Calculated properties

InP [F-43m], PKA on the In sublattice, single 10.9 eV recoil event, 4 P nearest neighbours, 144-atom supercell at 0 K, initial velocity ~3° from [-1-1-1] and 68° from the vector to one of those neighbours, aimed to miss the P atom 4.4 Å ahead by 2.2 Å / RPBE on r2SCAN geometries (remark: not checked against measurements; may be off, as a trajectory didn't conserve energy well) / maximum potential energy along the trajectory relative to the perfect crystal: 8.12 eV
am-InGaZnO4, O atom (bonded to 2 In and 1 Zn; 2.80 Å from the defect) at an O vacancy holding one H (charge -1; as H on metal; the missing O was bonded to 1 In, 2 Ga and 1 Zn; nearest metals Ga at 1.5 Å, Zn at 1.7 Å, In at 2.4 Å, Ga at 2.5 Å and Ga at 2.9 Å) / DFT-r2SCAN (remark: such values missed their lab check; a learned potential made the glass; it may ionize in a larger cell; metals trap two of the electrons, and in HSE06 such forms are almost never as stable as charge +1) / ¹⁷O QCC (C_Q): 4.75 MHz / quadrupolar asymmetry: 0.54
wurtzite AlN [P63mc], Ta replacing Al, spin magnetic moments of 0 and 1 μB in charge states +2 and +1, respectively / DFT-r2SCAN / mass-weighted atomic displacement between the relaxed +2 and +1 charge states: 1.94 amu^½ Å / maximum atomic displacement between charge states +2 and +1: 0.12 Å
monoclinic HfO2 [P21/c], In on Hf's site next to S on O's site, in its lowest form at each charge / DFT-r2SCAN (remark: not checked against measurements) / lowest principal value of the elastic dipole tensor for q = +3, E_F = E_VBM (positive = expansive): 9.4 eV / intermediate principal value of the force dipole tensor (elastic dipole, positive for dilation of the crystal) in the +3 charge state, E_F at the valence band top: 19.5 eV / largest principal elastic dipole component, q = +3, Fermi level referenced to and set at the VBM (positive sign for lattice dilation): 29.8 eV
hydroxylated bixbyite In2O3(111), with 3.4 bridging OH per nm², surface In atom (bonded to 5 O, and to N of the adsorbate; 1.7 Å below the adsorbate-free surface's top heavy atom; one of 3 alike) beside the adsorbed product of the step OH* + N2H4 → NHNH2* + H2O, coverage 0.56 per nm² / r2SCAN ΔSCF on r2SCAN+rVV10 geometries (remark: the product may have lower forms) / ΔBE(In 3d5/2) vs. the substrate peak: 0.32 eV / In 3d5/2 BE shift from the substrate line (initial-state part only): 0.25 eV / In 3d5/2 final-state shift vs. the substrate line: 0.07 eV
H at an interstitial site in amorphous Sn-Zn oxide (Sn:Zn = 1:2 at. ratio), realization no. 1 of the 154-atom cell / DFT-r2SCAN (remark: a learned potential made the glass; not checked against measurements; the RPA puts such levels lower in energy) / E_c − E(+1/-1) between the ground-state sites of the two charge states (q = -1: hydride only): -0.87 eV
gas-phase dissociative ionization e⁻ + AsMe2(NEt2) → AsMe(NEt2)⁺ + CH3 + 2 e⁻ / PBE0-D3(BJ)//ωB97X-D3(BJ) (remark: not checked against measurements) / minimum energy thermochemically required for the reaction at 0 K: 8.73 eV
Mg,Mo-codoped polar orthorhombic HfO2 (Pca2₁) with 3.12% Mg and 3.12% Mo on the cation sites, unstressed, a single quasi-random Hf30MgMoO64 supercell, uniform P reversal in which polar and spacer layers trade places / r2SCAN+rVV10 (remark: not checked against measurements; another path to the same state is lower) / energy barrier for polarization reversal: 71.5 meV per formula unit
cassiterite (SnO2), Cr replacing Sn, spin magnetic moments of 2 and 1 μB in charge states +2 and +1, respectively / HISS (remark: the spin is unsure; such values missed their lab check) / E_em for electron capture at q = +2 (vertical, if radiative): 1.70 eV / Franck-Condon photoionization energy for hole release from charge +2: 2.35 eV
SiCl2(CH3)2* dissociation into SiCl2CH3* and CH3* on Ni(111) / RPBE//rev-vdW-DF2 (remark: not checked against measurements) / reaction energy at infinite separation of the adsorbed species: 0.09 eV
bare Ge(111)-(2×2) surface with adatoms, reaction Sb(CH3)3(g) → Sb(CH3)2* + CH3* (dissociative adsorption; Sb(CH3)2 goes to the Ge adatom and CH3 to the Ge rest atom) at an adatom and the nearest rest atom (bare Ge and bare Ge), surface supercell of 1.66 nm² / r2SCAN+rVV10 / ΔZPE_ads before reaction: 0.03 eV / difference in zero-point energy between the product and the separated reactants (product minus reactants): 0.03 eV
CuAu-type In0.5Ga0.5As, C–C complex (C_{As}–C_{As}), atomically ordered alloy, global-minimum geometry for each charge state q / DFT-r2SCAN (remark: not checked against measurements) / lowest principal value of the elastic dipole tensor for q = +2, E_F = E_VBM (positive = expansive): -7.2 eV / intermediate principal value of the force dipole tensor (elastic dipole, positive for dilation of the crystal) in the +2 charge state, E_F at the valence band top: -2.8 eV / largest principal elastic dipole component, q = +2, Fermi level referenced to and set at the VBM (positive sign for lattice dilation): 2.1 eV
a-In–Ga–Zn–O with cation ratio In:Ga:Zn = 1:4:1, Ga atom (bonded to 4 O; 2.66 Å from the defect) at an O vacancy holding two H (charge +2; as one H on metal and a hydroxyl; the missing O was bonded to 1 In, 1 Ga and 1 Zn; nearest metals Ga at 2.1 Å, Zn at 2.2 Å, In at 2.7 Å, Ga at 2.8 Å and Zn at 3.1 Å) / LAK on r2SCAN geometries (remark: such values missed their lab check; a learned potential made the glass) / NQCC C_Q for Ga-71: 26.6 MHz
ZrO2:Lu (Pca2₁, 6.25% cation-site substitution, 1.56% of O sites vacant for charge balance), (111)-oriented film at -2% epitaxial strain, biaxial, one Zr30Lu2O63 special quasirandom structure, uniform switching through the t-phase / r2SCAN+rVV10 (remark: this method missed its lab check; probably an upper bound; real films switch at far lower fields) / intrinsic E_c from the steepest slope of the path (forward): 7.5 MV/cm / backward-switching intrinsic E_c, from the steepest gradient of the energy–polarization path: 6.6 MV/cm
Ni(CH2CHCH2)Cp adsorbed on Ni-terminated δ-Ni2Si(100) (axes b < a < c) precovered with 4.8 I per nm², A = 1.05 nm² / rev-vdW-DF2 (remark: this method missed its lab check on clean surfaces) / formation energy with respect to gas-phase allyl(cyclopentadienyl)nickel: -0.84 eV
OH-terminated m-ZrO2(-111) (4.5 bridging OH nm⁻²), surface Zr atom (bonded to 6 O; 1.3 Å below the adsorbate-free surface's top heavy atom) beside intact adsorbed GaMe3, areal coverage of 0.75 per square nanometer / r2SCAN on r2SCAN+rVV10 geometries (remark: a bond of the surface opens) / net Bader charge of the zirconium atom in the ground state: 2.65 e
an intermediate of the gas-phase ligand exchange Rh(C2H5)2Cl + Zn(C2H5)2 → Rh(C2H5)3 + Zn(C2H5)Cl, singlet, with both the old and the new bonds, off the path / ωB97X-D3(BJ) / Zn-Cl internuclear distance for the bond formed in going from reactants to products: 2.47 Å / Mayer bond index of the Zn-Cl bond that the reaction creates: 0.36
MoN [Pnma], one S atom captured by the Mo monovacancy, S in a Mo vacancy surrounded by 5 Mo and 4 N, N host atoms displaced from ideal sites, vacancy creation included, S supplied by H2S decomposition to H2, removed Mo to pure Mo / r2SCAN+rVV10 on rescaled r2SCAN geometries (remark: not checked against measurements; the defect's cell may have distorted, which slightly raises its energy) / solution energy without ZPE correction: 3.88 eV / heat of solution with the ZPE correction calculated in r2SCAN: 3.81 eV
oxygen vacancy near the HfSiO4/Si(001) interface, depth 7.4 Å in the amorphous HfSiO4 from interface 2, the bottom (001) face of Si against HfSiO4, site with 1 Hf + 1 Si neighbours / TASK (remark: one site in one model; a metastable level in HSE06; not converged with the cell's size; a lower structure may be missing; the same calculation in HSE06 missed its lab check) / trap energy E_T − E_V for the +2/+1 transition, referenced to the Si valence band: 0.30 eV
SiGe (F-43m) with Se on 3.12% of the Si sites (7.3×10²⁰ cm⁻³), ordered alloy, periodic array of neutral dopants, at the undoped r2SCAN lattice, site symmetry -43m, no spin-orbit coupling / DFT-r2SCAN (remark: not checked against measurements; its carriers are neither clearly free nor bound) / energy of the L valley above the CBM (undoped): 0.421 eV
N2H4 on EtCp-precovered Ir(111) (1.2 EtCp/nm²), A = 1.61 nm² / rev-vdW-DF2 (remark: this method missed its lab check on clean surfaces) / adsorption energy (negative values indicate binding): -1.40 eV
Zn/Sn co-substituted wurtzite GaN with cation-site fractions of 16.7% Zn and 16.7% Sn, stress-free, single Ga32Zn8Sn8N48 special quasirandom structure, lowest-barrier path found without constraints for polarization reversal in 48 formula units / DFT-PBEsol (remark: not checked against measurements) / energy barrier for polarization reversal: 93.8 meV per formula unit
N(CH3)2* + SiI2* formation from SiI2N(CH3)2* on the (210) plane of HfSi with a terminating Si layer (unit cell edges b < c < a) / harmonic transition-state theory on rev-vdW-DF2 (remark: this method missed its lab check on barriers; only an estimate, as no saddle converged) / log10 k_fwd (s⁻¹) at 200 °C: 9.4 / log10 k_fwd (s⁻¹) at 300 °C: 9.9 / log10 k_fwd (s⁻¹) at 400 °C: 10.3 / log10 of the reverse rate constant in s⁻¹ at 300 °C, per site at unit coverages: 10.7
RhSi [Pnma], S migration by the interstitial mechanism, on the way S takes a site of Si and pushes that atom out, in the slowest direction, along [100] / RPBE + harmonic transition-state theory on rescaled r2SCAN geometries and vibrations (remark: not checked against measurements; most of the impurity would be trapped at vacancies, so a measured diffusivity would be lower) / log₁₀[D(100 °C)/(m² s⁻¹)]: -22.1 / log₁₀[D(400 °C)/(m² s⁻¹)]: -14.9 / log₁₀[D(800 °C)/(m² s⁻¹)]: -11.6 / activation energy for diffusion from the Arrhenius slope at 400 °C: 1.18 eV / log₁₀[D₀/(m² s⁻¹)] at 400 °C: -6.1
HfZrO4 [Pc], Sc on Hf's site next to a vacancy of O, an ordered alloy, in its lowest form at each charge / DD-r2SCAN (remark: not checked against measurements) / Ω_rel at q = 0: -0.4 Å3
a-In-Ga-O (cation ratio In:Ga = 3:1), O atom (bonded to 3 In; 2.91 Å from the defect) at interstitial H (charge +1; as a hydroxyl; nearest metals In at 2.5 Å, In at 2.7 Å, In at 2.9 Å, In at 3.2 Å and In at 3.3 Å) / LAK on r2SCAN geometries (remark: such values missed their lab check; a learned potential made the glass) / ¹⁷O QCC (C_Q): 4.18 MHz
cubic Y2O3 [Ia-3], Hf on Y's site next to N on O's site, charge -1, spin 1/2, on the Y site with 6 O at a mean 2.28 Å, about C1 symmetry, nucleus: Y with 6 O at 2.24 to 2.38 Å, 3.81 Å from the atom with the most spin / r2SCAN on HSE06 geometries (remark: hardly checked against measurements for such a metal; the orbital term is left out, and may be large; the isotropic part lacks core polarization) / ⁸⁹Y isotropic hyperfine coupling constant: -18.4 MHz / A_dip(⁸⁹Y) (A∥ = A_iso + 2A_dip): -2.72 MHz
bare Cu(100), surface Cu atom (bonded to 8 Cu, and to N of the adsorbate; 0.1 Å above the adsorbate-free surface's top heavy atom) beside reacted N2O (split into N2 (on Cu) and O (on Cu)), coverage 0.99 per nm² / RPBE ΔSCF on r2SCAN+rVV10 geometries (remark: other products may be lower) / binding energy of the Cu 2p3/2 photoemission line (zero at the Fermi level, calibrated using one measured line): 932.82 eV / ΔBE(Cu 2p3/2) vs. the substrate peak: 0.01 eV
H-Si(100)(2×1) with one Si-H bond on each dimer atom, one impact of a neutral 50 eV Ar atom, incident at 55° from the normal, on a line that passes 1.07 Å from H 1.4 Å above the top and 1.85 Å from Si at the top, slab at 0 K / PBEsol on r2SCAN geometries (remark: not checked against measurements; a longer run might end differently; one trajectory, not a mean) / net energy change of the relaxed slab plus any departed species at rest, relative to the pristine slab and the free projectile: 9.61 eV
hydroxyl-covered hexagonal La2O3(0001) bearing 10.0 OH groups per square nanometer, Zr atom (in C9H24N3Zr; bonded to 3 N, and to 2 O of the surface) of the adsorbed product of the step O-H* + Zr(NEtMe)4 → O-Zr(NEtMe)3* + HNEtMe, areal coverage of 0.83 per square nanometer / PBEsol ΔSCF on r2SCAN+rVV10 geometries (remark: not checked against measurements; one of several forms of this termination; the surface is metastable, as it has a lower form; the product may have lower forms; a little less sure, as it converged slowly; less sure for a transition metal in a compound) / core-level Zr 3d5/2 binding-energy shift (relative to Zr bonded to 4 N in gaseous Zr(NEtMe)4): -1.16 eV
a-In–Ga–Zn–O with cation ratio In:Ga:Zn = 2:1:2, O atom (bonded to 4 Zn; 3.72 Å from the defect) at an O vacancy (charge +2; the missing O was bonded to 1 In and 3 Zn; nearest metals Zn at 1.9 Å, Zn at 2.4 Å, Zn at 2.4 Å, In at 2.6 Å and Zn at 3.1 Å) / LAK on r2SCAN geometries (remark: such values missed their lab check; a learned potential made the glass) / ¹⁷O QCC (C_Q): -1.88 MHz
wurtzite GaN [P63mc], Li–F complex (Li_{Ga}–F_{i}), charge -2, spin 1/2, about Cs symmetry, nucleus: Ga with 4 N at 1.88 to 1.97 Å, 1.88 Å from the atom with the most spin / DFT-HSE06 (remark: the isotropic part lacks core polarization) / Fermi contact term for ⁶⁹Ga: -101 MHz / ⁶⁹Ga anisotropic hyperfine parameter b (A∥ = a + 2b): 2.38 MHz